Formula & Space group & Case & Functional & Remark & Result \\
\hline
trigonal ZnCdMgTe3 & P3m1, trigonal & - & PBE & - & hole mass (harmonic mean over directions) 0.228 m_e; shear modulus (Hill average) 14.88 GPa; Young's modulus (Hill average) 39.32 GPa; elastic constant C11 58.90 GPa; elastic constant C12 25.66 GPa \\
cubic TiBaO3 & Pm-3m, cubic & (111) biaxial strain, ε∥ = +2%, ε⊥ = 0 & LDA & - & hole mass (harmonic mean over directions) 1.176 m_e \\
monoclinic AlB3N4 & Pm, monoclinic & -1% [100] uniaxial strain & GFN1-xTB (tight binding) & doubtful & hole mass (harmonic mean over directions) 1.281 m_e \\
orthorhombic ordered Sn0.5Ge0.5O2 & Cmmm, orthorhombic & -3% equibiaxial strain in (010) & PBEsol & - & hole mass (harmonic mean over directions) 1.382 m_e \\
trigonal ordered W0.5Mo0.5Se0.5TeS0.5 & P3m1, trigonal & +1.5% equibiaxial strain in (0001) & PBEsol & doubtful: the gap is so narrow that the bands may be inverted & hole mass (harmonic mean over directions) 0.850 m_e \\
orthorhombic LiSiNO & Pca21, orthorhombic & uniaxial strain ∥ [010]: -3.6%, transverse dimensions constant & r2SCAN+D3(BJ)-ATM & - & hole mass (harmonic mean over directions) 2.201 m_e; energy relative to the unstrained cell 7.476 meV/atom; uniaxial stress, positive in tension -7.115 GPa \\
orthorhombic HfGeSi2O8 & Pmmm, orthorhombic & - & r²SCAN & - & hole mass (harmonic mean over directions) 1.691 m_e \\
trigonal Ge2Y2Te5 & P-3m1, trigonal & -1% [1-100] uniaxial strain & rev-vdW-DF2 & - & hole mass (harmonic mean over directions) 0.392 m_e; energy relative to the unstrained cell 0.580 meV/atom; uniaxial stress, positive in tension -0.593 GPa \\
orthorhombic ordered Cd0.5Zn0.5S0.5Se0.5 & Pmm2, orthorhombic & at 1.5 GPa & LDA (VWN) & - & hole mass (harmonic mean over directions) 0.218 m_e \\
orthorhombic ordered Sn1.5Ge1.5N4 & Imm2, orthorhombic & - & PBE & doubtful: the gap is so narrow that the bands may be inverted & hole mass (harmonic mean over directions) 0.772 m_e \\
tetragonal WO3 & P4/ncc & +3% biaxial strain in the (100) plane & PBE & doubtful & hole mass (harmonic mean over directions) 1.613 m_e \\
orthorhombic ordered Mg0.4Cd0.6S0.8Se0.2 & Imm2, orthorhombic & - & PBEsol & - & hole mass (harmonic mean over directions) 0.451 m_e \\
rock-salt NaI & - & (111) biaxial strain, ε∥ = +1%, ε⊥ = 0 & AM05 & - & hole mass (harmonic mean over directions) 0.823 m_e; energy relative to the unstrained cell 0.142 meV/atom; mean in-plane stress, positive in tension 0.318 GPa \\
TlReS4 & I41/amd & - & PBEsol & - & hole mass (harmonic mean over directions) 0.773 m_e \\
rhombohedral ZnSnS2 & R3m, rhombohedral & in the SnZnSe2 lattice & rev-vdW-DF2 & doubtful & hole mass (harmonic mean over directions) 0.762 m_e \\
orthorhombic Pb3Mg2S4Se & Imm2, orthorhombic & +2% equibiaxial strain in (001) & PBEsol & - & hole mass (harmonic mean over directions) 0.410 m_e; energy relative to the unstrained cell 6.148 meV/atom; mean in-plane stress, positive in tension 2.117 GPa \\